Computed values

formula & symmetry & theory & net magnetization [μB/atom] \\
\hline
ScHf2P & Cmcm & r²SCAN & 0.20 \\
FeCu$_{5}$ & Amm2, #38 & r²SCAN & 0.00 \\